DFT results

When Pt2Ge(11-21)/Mg(10-11) is calculated with r2SCAN+rVV10, the work of separation is 2.85 J/m², the shortest distance across is 2.59 Å and the contact potential is 1.40 eV. We ran r2SCAN+rVV10 on CuAu(101) on GeO2(0001) (quartz structure) (remark: this method failed a lab check: a work of adhesion's change between two substrates) and found that its work of separation is 0.430 J/m², its work of adhesion (at most twice the metal's surface energy) is 0.427 J/m² and its contact angle is 134 degrees. When HfS2(0001)/hexagonal MoTe2(0001) is calculated with r2SCAN+rVV10, the work of separation is 0.352 J/m², the shortest distance across is 3.76 Å and the interface dipole is 0.542 eV. When Rb2PtCl6(110)/MgTe2(110), fit 2 is calculated with r2SCAN+rVV10, the work of separation is 0.249 J/m², the shortest distance across is 2.52 Å and the interface dipole is -0.0600 eV. We ran r2SCAN+rVV10 on Pm-3m LaAlO3(100) on Pm-3m SrTiO3(100), fit 2 and found that its work of separation is 3.00 J/m², its shortest distance across is 1.81 Å and its interface dipole is 2.16 eV. When Sc2MoAl3 in R-3m, #166 is calculated with r2SCAN, the shear modulus is 77 GPa and the Young's modulus is 188 GPa. We ran r2SCAN+rVV10 on a film of Ni(001) on Mg-terminated cubic perovskite-type KMgF3(001) and found that its spacing is 2.31 Å. We ran r2SCAN+rVV10 on TiN(100)/cubic HfO2(110), fit 2 (remark: this method failed a lab check: work of separation) and found that its work of separation is 1.57 J/m². Experiment gives Au on CdSe a Schottky barrier for electrons of 0.49 eV (300 K, vacuum cleaved, photoresponse). When the Au(111)/hexagonal CdSe(0001)A interface is calculated with r2SCAN+rVV10 with HSE06 band edges (remark: this method failed a lab check: a barrier's change between two metals on one substrate), the electron barrier is 0.502 eV and the hole barrier is 0.955 eV. We ran r2SCAN+rVV10 with HSE06 band edges on rhombohedral MoS2(0001) grown on Se(10-10) and found that its valence offset (film less substrate) is -0.175 eV and its conduction offset (film less substrate) is -0.339 eV. When an InxGa1−xAs (x = 0.25)/Al0.8125Ga0.1875As0.75Sb0.25 heterostructure (substrate: GaAs(001)) is calculated with HSE06 + SOC, the electron barrier from the first layer into the second is 0.374 eV, the hole barrier from the first layer into the second is 0.0956 eV, the theoretical first layer's gap is 0.950 eV and the theoretical second layer's gap is 1.42 eV. When MgMoN2(0001) grown on Ta3N5(001) is calculated with r2SCAN+rVV10 with HSE06 band edges, the valence offset (film less substrate) is 1.82 eV and the conduction offset (film less substrate) is 0.864 eV. When WO3(001) grown on Si3Ge(110) [diamond structure (100)] is calculated with r2SCAN+rVV10 with HSE06 band edges, the valence offset (film less substrate) is -2.60 eV and the conduction offset (film less substrate) is -1.76 eV. We ran r2SCAN+rVV10 on Cu3TaTe4(110)/CuGaSe2(101) and found that its work of separation is 0.561 J/m², its shortest distance across is 2.28 Å and its interface dipole is -0.822 eV. We ran r2SCAN+rVV10 on InBr(111)/hexagonal MoTe2(0001) and found that its work of separation is 0.329 J/m², its shortest distance across is 3.42 Å and its interface dipole is 0.0336 eV. We ran r2SCAN+rVV10 on BaZnO2(01-12)/InN(11-20) and found that its work of separation is 1.61 J/m², its shortest distance across is 2.06 Å and its interface dipole is -0.529 eV.